First-principles data

We ran transition-state theory on optB88-vdW//r2SCAN+rVV10 on bis(ethylbenzene)molybdenum adsorbed on a full inhibitor layer of acetylacetone (enol) (bound by Hacac → C5H7O2* + ½ H2; 3.3 per nm²), less one molecule per cell, on bare Mo(110) surface (simulation cell cross-section 1.54 nm²) (remark: not checked against measurements; with estimated vibrations) and found that its Arrhenius parameter Ea of molecular desorption at 250 °C is 0.99 eV, its log10 of the molecular desorption rate constant in s⁻¹ at 150 °C is 6.6, its log10 of the molecular desorption rate constant in s⁻¹ at 250 °C is 8.9 and its log10 of the molecular desorption rate constant in s⁻¹ at 350 °C is 10.4. We ran transition-state theory on r2SCAN+rVV10 on (3-aminopropyl)triethoxysilane adsorbed on amorphous SiO2 with 4.1 OH per nm² (1.45 nm² cell) (remark: not checked against measurements; one patch of a glass that a learned potential made; the slab has a lower form) and found that its Arrhenius parameter Ea of molecular desorption at 250 °C is 1.65 eV, its log10 of the attempt frequency for molecular desorption in s⁻¹ at 250 °C is 21.6, its log10 of the molecular desorption rate constant in s⁻¹ at 150 °C is 1.9, its log10 of the molecular desorption rate constant in s⁻¹ at 250 °C is 5.7, its log10 of the molecular desorption rate constant in s⁻¹ at 350 °C is 8.2 and its log10 of the molecular desorption rate constant in s⁻¹ at 450 °C is 10.0. We ran transition-state theory on optB88-vdW//r2SCAN+rVV10 on Mo(CO)6 adsorbed on a full inhibitor layer of CF3COOH (bound by CF3COOH + NH2* → C2O2F3* + NH3; 3.4 per nm²), less one molecule per cell, on a-Si3N4 with 4.3 NH2/nm² and 4.3 NH/nm² (simulation cell cross-section 1.16 nm²) (remark: not checked against measurements; one patch of a glass that a learned potential made; the slab has a lower form; with estimated vibrations) and found that its Arrhenius parameter Ea of molecular desorption at 250 °C is 0.73 eV, its log10 of the molecular desorption rate constant in s⁻¹ at 150 °C is 7.7, its log10 of the molecular desorption rate constant in s⁻¹ at 250 °C is 9.4 and its log10 of the molecular desorption rate constant in s⁻¹ at 350 °C is 10.5. When MoO2Cl2 adsorbed on a full inhibitor layer of chlorotrimethylsilane (bound by SiMe3Cl + H* → SiC3H9* + HCl; 2.7 per nm²), less one molecule per cell, on a-Al2O3 with an OH site density of 7.2 sites/nm² (simulation cell cross-section 1.11 nm²) is calculated with transition-state theory on rev-vdW-DF2//r2SCAN+rVV10 (remark: not checked against measurements; one patch of a glass that a learned potential made; the slab has a lower form; with estimated vibrations), the Arrhenius parameter Ea of molecular desorption at 400 °C is 0.90 eV, the log10 of the molecular desorption rate constant in s⁻¹ at 250 °C is 9.1, the log10 of the molecular desorption rate constant in s⁻¹ at 400 °C is 11.1 and the log10 of the molecular desorption rate constant in s⁻¹ at 550 °C is 12.3. We ran transition-state theory on optB88-vdW//r2SCAN+rVV10 on (cyclopentadienyl)trimethoxohafnium adsorbed on a full inhibitor layer of (dimethylamino)trimethylsilane (bound by SiMe3(NMe2) → SiC5H14N* + ½ H2; 1.9 per nm²), less one molecule per cell, on bare Ru(0001) surface (simulation cell cross-section 1.57 nm²) (remark: not checked against measurements; with estimated vibrations) and found that its Arrhenius parameter Ea of molecular desorption at 250 °C is 2.16 eV, its log10 of the molecular desorption rate constant in s⁻¹ at 150 °C is -2.7, its log10 of the molecular desorption rate constant in s⁻¹ at 250 °C is 2.3 and its log10 of the molecular desorption rate constant in s⁻¹ at 350 °C is 5.6. When tetrakis(dimethylamido)hafnium adsorbed on a full inhibitor layer of trimethoxy(phenyl)silane (bound by SiPh(OMe)3 + H* → SiC8H11O2* + CH4O; 2.5 per nm²) on a-HfO2 with an OH site density of 6.7 sites/nm² (simulation cell cross-section 1.19 nm²) is calculated with transition-state theory on ωB97M-V//r2SCAN+rVV10 (remark: not checked against measurements; one patch of a glass that a learned potential made; with estimated vibrations), the Arrhenius parameter Ea of molecular desorption at 250 °C is 0.87 eV, the log10 of the molecular desorption rate constant in s⁻¹ at 150 °C is 8.7, the log10 of the molecular desorption rate constant in s⁻¹ at 250 °C is 10.7 and the log10 of the molecular desorption rate constant in s⁻¹ at 350 °C is 12.0. We ran transition-state theory on rev-vdW-DF2//r2SCAN+rVV10 on dimethylbis(methylcyclopentadienyl)hafnium adsorbed on bare W(110) (1.13 nm² cell) (remark: this method missed its lab check on desorption; crowded by its periodic images; the adsorbed molecule has a nearly broken bond) and found that its Arrhenius parameter Ea of molecular desorption at 250 °C is 2.48 eV, its log10 of the molecular desorption rate constant in s⁻¹ at 150 °C is -9.1, its log10 of the molecular desorption rate constant in s⁻¹ at 250 °C is -3.4, its log10 of the molecular desorption rate constant in s⁻¹ at 350 °C is 0.4 and its log10 of the molecular desorption rate constant in s⁻¹ at 450 °C is 3.1. When tricarbonyl(trimethylenemethane)ruthenium adsorbed on a full inhibitor layer of pyrrole (bound by pyrrole → C4H4N* + ½ H2; 3.9 per nm²), less one molecule per cell, on bare TiN(100) (1.78 nm² cell) is calculated with transition-state theory on optB88-vdW//r2SCAN+rVV10 (remark: not checked against measurements; the inhibitors move aside, over an unknown barrier; with estimated vibrations), the Arrhenius parameter Ea of molecular desorption at 250 °C is 1.17 eV, the log10 of the molecular desorption rate constant in s⁻¹ at 150 °C is 3.5, the log10 of the molecular desorption rate constant in s⁻¹ at 250 °C is 6.2 and the log10 of the molecular desorption rate constant in s⁻¹ at 350 °C is 8.0.